Q: What does PBEsol give for Bi2In4Li2SSe3 in C2, No. 5?
A: The S-wave velocity of the polycrystalline material is 1.540 km/s and the Debye temperature from elastic constants is 167.8 K.

Q: What does r2SCAN give for Fe5Pd2Pt3 in P4/mmm, No. 123?
A: The S-wave velocity of the polycrystalline material is 2.583 km/s and the Debye temperature from elastic constants is 358.3 K.

Task: estimate the MACE-MPA-0+D3(BJ) (machine-learned potential) result for CuLuO6Sc2 in P-1, No. 2.
Answer: S-wave velocity of the polycrystalline material 3.278 km/s and Debye temperature from elastic constants 487.4 K

Task: estimate the MACE-MPA-0 (machine-learned potential) result for AuCo4Cu3Ni2Pt6 in P1, No. 1.
Answer: S-wave velocity of the polycrystalline material 2.218 km/s and Debye temperature from elastic constants 310.5 K